Calculated properties

Compound, Space group, System, Theory, Remark, Isotropic hyperfine coupling A_iso of the ⁷³Ge nucleus [MHz], Uniaxial part (A∥ − A_iso)/2 of the Ge-73 hyperfine tensor [MHz]
germanium, -, "H_i-Va_Ge complex, at the measured lattice, charge 0, spin 1/2, about Cs symmetry, nucleus: Ge with 4 Ge at 2.45 to 2.47 Å, 4.17 Å from the atom with the most spin, mean of 2 alike", DD-PBE0 on HSE06 geometries, "probably depends on the cell's size; sensitive to the k-mesh; rough, as it's sensitive to the k-mesh; the isotropic part lacks core polarization", -5.93, -2.24
zinc-blende SiGe, F-43m, "Cd on Si's site, an ordered alloy, charge 0, spin 1, about C3v symmetry, nucleus: Ge with 3 Si at 2.37 Å and 1 Cd at 2.50 Å, 4.21 Å from the atom with the most spin", DD-PBE0 on HSE06 geometries, "the ground state is unsure; probably depends on the cell's size; rough, as it's sensitive to the k-mesh; the isotropic part lacks core polarization", 3.46, 0.34
alpha-quartz germanium oxide, -, "Y_Ge-F_O complex, charge +1, spin 1/2, about C1 symmetry, nucleus: Ge with 4 O at 1.73 to 1.80 Å, 1.8 Å from the atom with the most spin", r2SCAN on HSE06 geometries, the isotropic part lacks core polarization, 21.7, 0.46